Simulation summary

[r2SCAN meta-GGA] monoclinic Sc₈S₄AsSe₇ (C2), two solute atoms near each other: lattice parameter along the a axis = 16.64 Å, b = 11.64 Å, unit-cell parameter c = 12.32 Å, minimum distance between the two arsenic atoms = 2.541 Å